Computed values

crystal & symmetry & case & functional & remark & result \\
\hline
Pt3CoSi4 & Pm & - & r²SCAN & - & density of states within about 0.4 eV of the Fermi level 0.242 states/eV per atom \\
ZrSi2 & C2/c & Nb atom occupying a Zr lattice site (Nb_Zr), on 1 of 10 sublattice sites & GGA-PBEsol & - & density of states within about 0.4 eV of the Fermi level 0.288 states/eV per atom \\
Ti3SeS2 & P-6m2 & Hf atom occupying a Ti lattice site (Hf_Ti) (next to 3 S and 3 Se), on 1 of 12 sublattice sites & AM05 & - & density of states within about 0.4 eV of the Fermi level 0.359 states/eV per atom \\
MoWN2 & P63/mmc & neutral H interstitial defect (H_i), 32-atom host supercell & optB86b-vdW & - & density of states within about 0.4 eV of the Fermi level 0.401 states/eV per atom \\
NiCoSi2 & Pmc21 & Sn atom occupying a Si lattice site (Sn_Si) (next to 4 Co, 2 Ni and 2 Si), on 1 of 16 sublattice sites & GGA-PBEsol & - & density of states within about 0.4 eV of the Fermi level 0.336 states/eV per atom \\
InAgAu3 & P3m1 & neutral In vacancy (V_In), 30-atom host supercell & GGA-PBE & - & density of states within about 0.4 eV of the Fermi level 0.350 states/eV per atom \\
TiZr2N3 & P-3m1 & - & rev-vdW-DF2 & - & density of states within about 0.4 eV of the Fermi level 0.356 states/eV per atom \\
GaIn2SeS3 & P3m1 & Cd atom occupying an In lattice site (Cd_In) (6-fold site), on 1 of 8 sublattice sites & r2SCAN+D3(BJ) & - & density of states within about 0.4 eV of the Fermi level 0.318 states/eV per atom \\
AlB2-type ZrB2 & - & O atom occupying a B lattice site (O_B), on 1 of 16 sublattice sites & GGA-PBE & - & density of states within about 0.4 eV of the Fermi level 0.174 states/eV per atom \\
Cr2Ti3ZrN6 & P2/m & - & LAK & doubtful & density of states within about 0.4 eV of the Fermi level 0.384 states/eV per atom; spin polarisation near the Fermi level -7.64 %; largest spin moment on one atom 2.414 μB \\
Ta2AgSb3 & P-4m2 & - & r²SCAN & - & density of states within about 0.4 eV of the Fermi level 0.458 states/eV per atom \\
GeSi3C3Sn & Cm & - & r²SCAN & - & density of states within about 0.4 eV of the Fermi level 0.105 states/eV per atom \\